Task: estimate the r²SCAN ΔSCF on r²SCAN+rVV10 geometries result for a surface Hf atom (bonded to 5 O, and to 2 F of the adsorbate; 0.9 Å below the adsorbate-free surface's top heavy atom) beside intact adsorbed MoF6 on bare monoclinic HfO2(001) (coverage 0.95 per nm²) (remark: its lab check passed, but had no case like this; the surface is metastable, as it has a lower form; partly dissociated, with a bond stretched by over 18%; its calibration, in a metal, may not carry over; at best metastable, as a reacted form is lower; a bond of the surface opens; less sure for a transition metal in a compound).
Answer: E_B(Hf 4f7/2) (adsorbate-free surface E_vac = 0, calibrated to one experimental line) 22.64 eV

Q: What does HSE06 give for Sb on Sn's site next to a vacancy of Sn in rutile SnO2 (P42/mnm) (in its lowest form at each charge) (remark: not checked against measurements)?
A: The lowest of the three principal elastic dipole components, charge -3, Fermi level pinned to the VBM (positive = lattice dilation) is 5.7 eV, the middle of the three eigenvalues of the elastic dipole P, charge state q = -3, Fermi level pinned at the VBM, P > 0 for expansion is 8.7 eV and the P_1 in the -3 charge state for E_F = E_v (elastic dipole principal values ordered P_1 ≥ P_2 ≥ P_3, positive for dilatation of the crystal) is 8.7 eV.

Q: What does HSE06-D3(BJ)//r²SCAN+rVV10 give for the reaction GeH4(g) → GeH3* + H* (dissociative adsorption; GeH3 goes to the N atom and H to the Ga atom) at two top atoms that face each other across a trough (bare Ga and bare N) on bare GaN(101̄0) surface (1.32 nm² cell) (remark: not checked against measurements)?
A: The adsorption energy before reaction (negative if bound) is -0.57 eV, the product energy referenced to the separated reactants is -1.51 eV and the energy of the product at the best site found, relative to the separated reactants is -1.97 eV.

Task: estimate the PBEsol result for Ruddlesden-Popper Sr₅Ti₄O₁₃ with 1 Sr replaced by Ca per 2 formula units (stress-free, space group P1, the ideal Ruddlesden-Popper cell's axes a ≤ b) (remark: not checked against measurements).
Answer: a 3.885 Å, length of lattice vector b 3.892 Å, lattice parameter c 35.557 Å, volume per f.u. 268.76 Å^3, mean bridging-anion bond angle between neighbouring octahedra 172.2 degrees and maximum deviation of the cell angles from 90° 0.2 degrees

Q: What does PBE0-D3(BJ)//ωB97X-D3(BJ) give for the gas-phase protolysis MoO(NH2)2Cl2 + NH3 → MoO(NH2)3Cl + HCl (remark: the same calculation in ωB97M-V missed its lab check on transition metals' reaction enthalpies)?
A: The enthalpy of reaction at 298 K is 39.1 kJ mol⁻¹.

Task: estimate the PBEsol on HSE06 geometries result for mercury replacing silicon in 4H-SiC (4H polytype, charge +1, spin 3/2, on the hexagonal site of Si, about C3v symmetry, nucleus: Hg with 4 C at 2.18 to 2.19 Å, part of the defect, 2.18 Å from the atom with the most spin).
Answer: spin density integrated over the atom's Voronoi cell 0.285 electrons

Task: estimate the LDA result for perovskite CaTiO₃ with 1 Ca replaced by Nd and 1 Ti by Al in a supercell of 8 formula units (one quasi-random cell, stress-free, space group P1, pseudocubic axes a ≤ b ≤ c) (remark: not checked against measurements; the perovskite cell's tilts and polarity may come from its cation order).
Answer: mean bridging-anion bond angle between neighbouring octahedra 154.3 degrees and maximum deviation of the cell angles from 90° 0.9 degrees

Task: estimate the binary-encounter-Bethe (BEB) theory on G0W0 levels//ωB97X-D3(BJ) result for gaseous Li(OAc) (name: (acetato)lithium) (remark: this method missed its lab check).
Answer: maximum total EI cross section 9.93 Å²

Q: What does HSE06 on r²SCAN geometries give for an O atom (bonded to 1 Ga and 2 Zn; 2.68 Å from the defect) at an O vacancy holding one H (charge -1; as H on metal; the missing O was bonded to 4 Zn; nearest metals Zn at 1.6 Å, Zn at 1.8 Å, Zn at 1.8 Å, Zn at 2.3 Å and Zn at 3.1 Å) in amorphous oxide with a metal composition of In:Ga:Zn = 1:3:6 (remark: such values missed their lab check; a learned potential made the glass; metals trap two of the electrons, and in HSE06 such forms are almost never as stable as charge +1)?
A: The nuclear quadrupole coupling constant C_Q of ¹⁷O is 3.61 MHz.

Task: estimate the r²SCAN+rVV10 result for dicobalt hexacarbonyl tert-butylacetylene adsorbed on hydroxylated bixbyite In2O3(111), with 3.4 bridging OH per nm² (coverage 0.56 per nm², intact) (remark: a bond of the surface opens).
Answer: shortest adsorbate–surface O–In distance 2.24 Å, shortest adsorbate–surface C–O distance 1.26 Å, largest change in C-O bond length on adsorption 0.206 Å, largest change in Co-C bond length on adsorption 0.134 Å and largest change in cobalt-cobalt bond length on adsorption 0.013 Å

Task: estimate the harmonic transition-state theory on RPBE//rev-vdW-DF2 result for RhCl(CO)₂* → Rh(CO)₂* + Cl* on Al/Rh-terminated RhAl(110) with 5.9 preadsorbed CH₃ per nm² (1.01 nm² cell) (remark: it may split as it lands; no saddle, as the path falls straight to the products; may be too fast, as any rise to the separated fragments isn't counted).
Answer: log₁₀ of the forward rate constant k_f (s⁻¹) at 200 °C 12.7, log₁₀ of the forward rate constant k_f (s⁻¹) at 300 °C 12.7 and log₁₀ of the forward rate constant k_f (s⁻¹) at 400 °C 12.7

Task: estimate the r²SCAN+rVV10 result for the reaction AlMe2* → AlMe* + Me* (further dissociation; following AlMe3 → AlMe2* + Me*; the grafted Al is bonded to three Cu of the surface) on bare Cu(111) (0.88 nm² cell) (remark: not checked against measurements).
Answer: forward reaction barrier, E_a,fwd 0.49 eV and E_a,rev 0.32 eV

Q: What does harmonic transition-state theory on rev-vdW-DF2 give for the dissociation of adsorbed CHNH into adsorbed CNH and H on Pt(111) (remark: this method missed its lab check on barriers)?
A: The log₁₀ of the forward rate constant k_f (s⁻¹) at 200 °C is 4.0, the log₁₀ of the forward rate constant k_f (s⁻¹) at 300 °C is 5.6, the log₁₀ of the forward rate constant k_f (s⁻¹) at 400 °C is 6.8 and the 300 °C reverse rate constant per site at unit coverages, log10(k/s⁻¹) is 3.2.

Task: estimate the result of a collision-limit estimate on CCSD(T)//PBE0-D3(BJ) for the gas-phase reaction CuCp(CNMe) → CuCp + CNMe (CNMe: methyl isocyanide) (remark: not checked against measurements).
Answer: upper bound on log10(k∞/s⁻¹) at 200 °C -7.7, upper bound on log10(k∞/s⁻¹) at 300 °C -3.2 and upper bound on log10(k∞/s⁻¹) at 400 °C -0.1

Q: What does RPBE//rev-vdW-DF2 give for Si₂Cl₆* → SiCl₂SiCl₃* + Cl* on the Si-terminated tetragonal MoSi₂(112) surface with 2.4 (CH₃)₃CN/nm² preadsorbed (1.65 nm² cell) (remark: the barrier may be too low, as DFT didn't follow the whole path; the reactant is unbound in this method, so this means little)?
A: The forward activation barrier from the adsorbed reactant is 0.83 eV.

Task: estimate the r²SCAN+rVV10 result for the band of the skeletal bend at C bonded to three C and N (mixed with the rock of CH3 bonded to C; the 2nd highest in wavenumber of 3 such; one mode per cell) at the reacting site before the step O-SiH2(NHtBu)* + H2O → O-SiH2(OH)* + tBuNH2 (earlier: SiH2(NHtBu)2 binds at O-H and loses NHtBu as tBuNH2) on amorphous InGaZnO4 with 6.9 OH per nm² (1.2 nm² cell) (remark: not checked against measurements; one small patch, and a learned potential made the glass).
Answer: IR band intensity per simulation cell (electric field along the surface normal) 0.0 km/mol

Task: estimate the RPBE//rev-vdW-DF2 result for PF₃-precovered Rh(111) (3.0 PF₃ per nm²) with adsorbed CH₃CH₂I (1.01 nm² cell) (remark: the same calculation in rev-vdW-DF2 missed its lab check on clean surfaces).
Answer: adsorption energy (negative values indicate binding) -0.17 eV and E_ads − E_ads(clean surface), positive if weaker 0.15 eV

Q: What does r²SCAN-D4//ωB97X-D3(BJ) give for the fragmentation of an isolated Sc(OAc)₃ molecule into Sc(OAc)₂⁻ and OAc upon electron attachment (remark: not checked against measurements)?
A: The 0 K thermochemical limit for the reaction is 5.43 eV.

Q: What does harmonic transition-state theory on RPBE//rev-vdW-DF2 give for the reaction Ir(MeCp)* → Ir(cyclo[C(CH2)CHCHCHCH])* + H* on Ir(211) (remark: an adsorbate's ring lies on the surface, and has nearly left its metal)?
A: The 300 °C reverse rate constant per site at unit coverages, log10(k/s⁻¹) is 2.4.

Q: What does RPBE on r²SCAN geometries give for Se_Ti at the unstable stacking fault along the 1/3[1̄21̄0] slip path on (101̄0) in Ti (P6₃/mmc) (remark: not checked against measurements)?
A: The segregation energy at the site closest to the fault plane (negative = bound) is 0.136 eV and the segregation energy at the lowest-energy site near the fault (negative = bound) is -0.583 eV.

Q: What does r²SCAN on HSE06 geometries give for iridium replacing silicon in α-quartz SiO₂ (P3₂21) (charge -2, spin 1/2, about C1 symmetry, nucleus: O with 1 Si at 1.58 Å and 1 Ir at 1.99 Å, 1.99 Å from the atom with the most spin)?
A: The quadrupolar coupling constant χ of oxygen-17 is 4.95 MHz and the spin density integrated over the atom's Voronoi cell is 0.084 electrons.

Q: What does rev-vdW-DF2 give for surface-bound CH₃O on the mixed Co/Si-terminated (110) plane of CoSi₂ (1.21 nm² cell) (remark: not checked against measurements; the surface itself rearranges; at best metastable in rev-vdW-DF2; may be far too high, as forms that rebuild the surface were set aside)?
A: The ΔE_f per adsorbate at θ = 13.2 nm⁻² (ref. CH₄(g), H₂O(g), H₂(g)) is 0.91 eV.

Q: What does HSE06-D3(BJ)//r²SCAN+rVV10 give for the reaction CH3* + H* → CH4(g) (recombinative desorption) at neighbouring atoms of two dimers in one row (Ge-CH3 and Ge-H) on otherwise H-covered Ge(001)-2×1 (2.56 nm² cell) (remark: not checked against measurements)?
A: The overall reaction energy, products separated is 1.32 eV, the ΔE_rxn (adsorbed products, before desorption) is 1.12 eV and the desorption energy of the gaseous product is 0.20 eV.

Task: estimate the LAK on r²SCAN geometries result for a Ga atom (bonded to 4 O; 3.69 Å from the defect) at interstitial H (charge +1; as a hydroxyl; nearest metals Ga at 2.4 Å, Ga at 2.5 Å, In at 2.5 Å, Ga at 2.7 Å and Ga at 3.3 Å) in amorphous In-Ga oxide (In:Ga = 1:5) (remark: such values missed their lab check; a learned potential made the glass).
Answer: gallium-71 quadrupolar coupling C_Q 11.6 MHz

Q: What does PBEsol give for an B atom replacing Si at the coincident-lattice interface between tetragonal MoSi₂(110) and the (001) face of TiN (one solute atom per 1.06 nm², matched at 6:12 surface cells, rotated by 1.7°, TiN strained by 2.7% and -3.8%) (remark: not checked against measurements; an idealized interface, with no sites tried inside the TiN)?
A: The impurity segregation energy at the most favourable site with respect to a substitutional lattice site in bulk MoSi₂ (negative = exothermic) is -0.82 eV.

Q: What does r²SCAN+rVV10 give for a gain peak (mostly the bend of OH bonded to three Al) in the infrared difference spectrum (after less before, reacting groups only, field normal to the surface, 20 cm-1 line width) of the step O-H* + SiMe3(NMe2) → O-SiMe3* + HNMe2 on α-Al₂O₃(11̄02) (hydroxylated, terminal OH: 4.1 nm⁻², bridging OH: 4.1 nm⁻²) (1.2 nm² cell) (remark: not checked against measurements; the product may have lower forms)?
A: The IR intensity increase ΔI per cell, as one line of the same peak height is 54 km/mol.

Task: estimate the ωB97X-D3(BJ) result for the gas-phase reaction NiCl₂ + H₂O₂ → Ni(OOH)Cl + HCl.
Answer: distance between the Ni and Cl atoms of the reacting bond in the first reactant 2.07 Å, Mayer bond order of the first reactant's reacting nickel–chlorine bond 1.15, q_Hirshfeld(Ni) in the first reactant 0.41 e, reacting H-O bond distance in reactant 2 0.97 Å and Mayer bond order of the second reactant's reacting hydrogen–oxygen bond 0.98

Q: What does HSE06 on r²SCAN+rVV10 geometries give for wurtzite AlN with Mg on 25% of the cation sites and Ge on 25% of the cation sites (stress-free, one quasi-random Al24Mg12Ge12N48 cell, lowest unconstrained path found for polarization reversal in 48 formula units)?
A: The theoretical E_gap (at the transition state) is 3.12 eV.

Task: estimate the r²SCAN on HSE06 geometries result for Cl on O's site next to Mg on Ga's site in beta-Ga2O3 (C2/m) (charge +1, spin 1/2, on the O site with 3 Ga at a mean 1.91 Å and the Ga site with 6 O at a mean 2.00 Å, about C1 symmetry, nucleus: O with 2 Ga at 1.92 to 2.09 Å and 1 Mg at 2.17 Å, with the most spin) (remark: in a test radical the isotropic part was over 25% off the all-electron value).
Answer: ¹⁷O hyperfine coupling (A_xx + A_yy + A_zz)/3 -89.9 MHz and anisotropic part b of the ¹⁷O hyperfine interaction (A∥ = a_iso + 2b) -109 MHz

Q: What does ωB97X-D3(BJ) give for gaseous Co(acac)(C2H4)⁺ (quartet, cation of: (acetylacetonato)(ethylene)cobalt)?
A: The center-to-ligand Co-O separation is 1.854 Å, the length of the shortest bond between central Co and ligand C is 2.221 Å, the longest Co(center)–C(ligand) distance is 2.267 Å, the smallest C2H4-Co-O angle is 127 degrees, the largest C2H4-Co-O angle is 129 degrees and the O-Co-O bond angle is 99 degrees.

Task: estimate the ωB97M-V/C-PCM//B3LYP-D4 result for the aqueous cleavage of the Sn-O bond of Sn(OH)3-OZn(OH)(H2O)2 (a cluster model of an oxide of In, Ga, Zn or Sn, such as IGZO or ITO) by acid hydrolysis with H3O⁺ (3 further explicit waters, etchant at 1 mol/L, hydrolysis) (remark: this method missed its lab check; the metal has fewer neighbors than in many solids, so may react far more easily than its film; the metal may hold too few waters; ωB97M-V's barriers on metals are below measured ones; forms with a further bridge, which can be much lower, were left out).
Answer: overall free-energy barrier ΔG‡ (25 °C, largest climb from the reactants or any earlier minimum) 51.8 kJ mol⁻¹ and log10 of the reaction rate per bond in 1/s from the Eyring equation at 25 °C with 1 M etchant 3.7

Q: What does LAK on r²SCAN geometries give for an In atom (bonded to 5 O at 2.04 to 2.28 Å) in amorphous In-Zn-O with In:Zn = 1:2 (defect-free, quenched sample 5) (remark: such values missed their lab check, which had only other elements; a learned potential made the glass; the sign means little, as η is near 1)?
A: The ¹¹⁵In quadrupolar coupling constant C_Q is -284 MHz.